Calculated properties

crystal  symmetry  system  functional  remark  result
HgLiFrSe2  No. 119  (100) surface plane, film thickness 4.4 Å  GGA-PBEsol  -  electron affinity (EA) 3.17 eV
Fr3TeSe  No. 174  neutral Te-on-Se antisite (Te_Se), 30-atom supercell  HSE06 hybrid DFT  -  computed widest DOS gap near the Fermi level E_F 1.765 eV; computed energy gap between occupied and unoccupied states 1.765 eV
NbWS4  P1  neutral H interstitial, 36-atom cell, from the pure elements  r²SCAN+D3(BJ)  -  defect formation energy -0.15 eV
Bi3Pt2Mg8  No. 65  neutral Pt monovacancy (V_Pt), 26-atom supercell  HLE17  -  density of states within about 0.4 eV of the Fermi energy 0.350 states/eV per atom
NiMnP  No. 129  (001) surface plane, film thickness 11.6 Å  HSE06 hybrid DFT  -  magnetic moment per atom 1.35 μ_B/atom
SrB2MnO6  No. 148  neutral Mn-on-Sr antisite (Mn_Sr), 40-atom supercell  r2SCAN meta-GGA  -  total magnetic moment per cell 17 Bohr magnetons; largest atomic spin magnetic moment 4.603 Bohr magnetons
Li2RbSbBr6  No. 148  Pb atom occupying a Sb lattice site (Pb_Sb), 1-in-4 replacement  r2SCAN meta-GGA  -  computed widest DOS gap near the Fermi level E_F 3.039 eV; computed energy gap between occupied and unoccupied states 0.191 eV
In4AgMg5  No. 123  neutral In monovacancy (V_In) (site 2 of 2), 40-atom supercell  N12  -  density of states within about 0.4 eV of the Fermi energy 0.371 states/eV per atom
Ni2NpSi2  No. 139  -  r2SCAN meta-GGA  -  density of states within about 0.4 eV of the Fermi energy 0.996 states/eV per atom; electron spin polarization in an energy window around E_F -11.96 %; largest atomic spin magnetic moment 3.501 Bohr magnetons
ScCaAsO  No. 51  P atom occupying an O lattice site (P_O), 1-in-8 replacement  r²SCAN+D3(BJ)-ATM  -  substitution energy 6.97 eV
Ni6Co2Ti3Sc  No. 8  -  HSE06 hybrid DFT  -  computed energy gap 0.00 eV
Bi2ZnF12  -  neutral F monovacancy (V_F) (site 1 of 6) in a sheet, 30-atom supercell  HSE06 hybrid DFT  doubtful: a missing or small moment may come from starting with too little spin, or none  electron work function 8.42 eV
BaMoSbO6  P312  -  r²SCAN+D3(BJ)-ATM  -  E_f -2.22 eV atom⁻¹
InAsF6  No. 148  (11-20) surface plane, film thickness 7.6 Å  GGA-PBEsol  -  VBM depth below vacuum 7.84 eV
AuScCaTe3  No. 11  (001) surface plane, film thickness 9.6 Å  HISS  -  VBM depth below vacuum 5.24 eV
MgLa2Zn  P4/mmm  Zr substituting for La, 1 in 16  HSE06 hybrid DFT  -  substitution energy 1.04 eV